Task: estimate the DD-PBE0 on HSE06 geometries result for substitutional Cr on the Ti site in anatase titanium dioxide (space group I4_1/amd) (charge +2, spin 1, about Cs symmetry, nucleus: Cr with 6 O at 1.62 to 2.06 Å, part of the defect and with the most spin) (remark: not checked against measurements; a lower, rearranged state exists; the ground state is unsure).
Answer: CQ(⁵³Cr) -16.3 MHz

Q: What does DD-PBE0 on HSE06 geometries give for substitutional Cr on the B site in boron nitride (space group F-43m) (charge -1, spin 2, about Cs symmetry, nucleus: Cr with 4 N at 1.84 to 1.87 Å, part of the defect and with the most spin) (remark: not checked against measurements)?
A: The CQ(⁵³Cr) is -54.8 MHz.